First-principles data

rev-vdW-DF2//r2SCAN+rVV10 gives the reaction CH3* + H* → CH2* + H2(g) (elimination from an adsorbed fragment; the group's H leaves with the other site's H, and its C atom bonds to that site) at an atom of a step's edge and the lower terrace's nearest (Si-CH3 and C-H) on otherwise H-covered 4H-SiC(000-1) with bilayer steps (2.62 nm² cell) (remark: not checked against measurements) an activation barrier of 4.44 eV and a reverse barrier (from the adsorbed products) of 2.18 eV.